crystal	space group	method	formation energy [eV/atom]
monoclinic Be$_3$Cu$_2$S$_4$	C2	r2SCAN	-0.79
Heusler Ru2MnSi	Fm-3m	r2SCAN	-0.57